Computed values

We ran HSEsol+SOC on the (11-20) surface of Sc2SbS in R-3m (9.5 Å film) (remark: doubtful: it includes the strain energy of another functional's geometry) and found that its surface formation energy is 1.0 J/m2.

When the (11-20) surface of MnNiSn in P63/mmc (8.6 Å film) is calculated with r2SCAN+rVV10, the surface formation energy is 1.4 J/m2.

When a TaMo(110) slab in Pmmm (film 11.7 angstroms in thickness) is calculated with EAM (force field), the surface formation energy is 2.5 J/m2.

When an orthorhombic antiperovskite Sr3SiO(001) slab (film 7.0 angstroms in thickness) is calculated with PBEsol, the surface formation energy is 0.6 J/m2.

When a Cs2WO2F4(010) slab in C2/m (film 9.2 angstroms in thickness) is calculated with HISS (remark: doubtful: it includes the strain energy of another functional's geometry), the surface formation energy is 0.2 J/m2.

We ran HSE06 on the (100) surface of Ru2CoAl3 in P4/nmm (6.2 Å film) (remark: doubtful: it includes the strain energy of another functional's geometry) and found that its surface formation energy is 2.1 J/m2.

When an AuAsTe(010) slab in Cm (film 6.0 angstroms in thickness) is calculated with PBEsol, the surface formation energy is 0.5 J/m2.

We ran HSE06 on a Na2PdH6(111) slab in Fm-3m (film 16.7 angstroms in thickness) and found that its surface formation energy is 0.2 J/m2.